First-principles data

| Compound | Space group | Functional | Result |
|---|---|---|---|
| NaY2BiO6 | R3, #146 | r2SCAN | distance between the nearest bismuth and oxygen atoms 2.10 Å; distance between the nearest yttrium and oxygen atoms 2.20 Å; distance between the nearest sodium and oxygen atoms 2.31 Å |
| Zr6MnAs2 | P-62m | r2SCAN | plasma frequency 2.05 eV; rms Fermi velocity ⟨v_F²⟩^(1/2) 2.32 ×10⁵ m/s; ρλ 29.3 ×10⁻¹⁶ Ω m²; min. plasma freq. 1.57 eV; maximum plasma frequency 2.77 eV; product of resistivity and electron mean free path along the most favourable axis 16.7 ×10⁻¹⁶ Ω m² |
| C8H9N3O2 | P-1, #2 | r2SCAN+rVV10 | band-gap shift per unit pressure -43.3 meV/GPa; calculated derivative of the band gap with respect to ln V 0.58 eV; calculated a_V (lowest direct gap) 0.78 eV; incompressibility K 13.3 GPa |
| Fr3Y(AsO4)2 | P-3m1, #164 | r2SCAN | average Bader volume of Fr 36.9 Å³; average Bader volume of Y 12.6 Å³; average Bader volume of As 7.5 Å³; average Bader volume of O 17.3 Å³ |